Simulation summary

Task: estimate the r²SCAN result for Sr2MnGaO5 (Ima2).
Answer: density 5.27 g/cm³, energy above competing phases 2 meV/atom and cohesive energy 5.25 eV/atom